monoclinic Ag2BaGeSSe3 in Cm, -2.25% uniaxial strain along [100]
functional: HSE
longest distance from Ge to its first shell of neighbours: 2.355 Å
mean transverse strain: 0.592 %

orthorhombic ClGeH3 in Cmc21, at 1 GPa
functional: HSE06+D3
longest distance from Ge to its first shell of neighbours: 1.512 Å
change in volume: -11.18 %

monoclinic Ge2S3Te in C2, +0.5% uniaxial strain along [010]
functional: HSE
longest distance from Ge to its first shell of neighbours: 2.240 Å

triclinic CGe4SiSn4 in P1, -0.5% biaxial strain in the (001) plane
functional: r²SCAN
longest distance from Ge to its first shell of neighbours: 2.664 Å
strain normal to the (001) plane: 0.320 %

orthorhombic GeSi3W2 in Amm2
functional: r²SCAN
longest distance from Ge to its first shell of neighbours: 2.662 Å

monoclinic GeMn2Si in P21, +0.8% biaxial strain in the (001) plane
functional: GGA-PBEsol
longest distance from Ge to its first shell of neighbours: 2.861 Å
strain normal to the (001) plane: -0.477 %

orthorhombic GeN2Zn, +2% uniaxial strain along [001]
functional: r²SCAN
longest distance from Ge to its first shell of neighbours: 1.882 Å
mean transverse strain: -0.395 %

Ge3SeTe2 in Pmmn, -1% biaxial strain in the (100) plane
functional: HSE
longest distance from Ge to its first shell of neighbours: 3.116 Å
strain normal to the (100) plane: 0.376 %